Calculated properties

| Crystal | System | Theory | Remark | Result |
|---|---|---|---|---|
| a-InGaZnO₄ model prepared by cooling at 270 K/ps | O atom (bonded to 2 In and 1 Zn; to 2 In and 2 Zn without the defect; 3.78 Å from the defect) at an O vacancy holding two H (charge +2; as one H on metal and a hydroxyl; the missing O was bonded to 2 Ga and 1 Zn; nearest metals Ga at 1.8 Å, Zn at 1.9 Å, Ga at 2.4 Å, In at 2.8 Å and Zn at 3.6 Å) | r2SCAN | not checked against measurements; a learned potential made the glass; includes a lasting rearrangement of the glass; without the cell's charged background, about 0.2 eV higher per unit of positive charge; with the core hole its sign may differ | O 1s XPS binding energy shift (initial-state approximation) referenced to the mean of all O sites in the defect-free film -0.29 eV; O 1s BE shift (initial state only, same atom, defective minus pristine) -0.24 eV |
| silanol-terminated SiO₂(101) in the α-cristobalite structure, αOH = 4.9 OH/nm² (single silanols only) | reaction O-Hf(OMe)3* + H → O-Hf(OMe)2* + MeOH (ligand's removal by a hydrogen atom; following O-H* + Hf(OMe)4 → O-Hf(OMe)3* + MeOH; the grafted Hf is bonded to one O and one OH of the surface), 1.63 nm² surface cell | r2SCAN+rVV10 | not checked against measurements | adsorption energy prior to reaction, negative for binding -0.16 eV; ΔE_rxn from the separated reactants to the separated products 0.80 eV; reaction energy from separated reactants to adsorbed products, before desorption 0.02 eV; energy required to desorb the gaseous product 0.78 eV |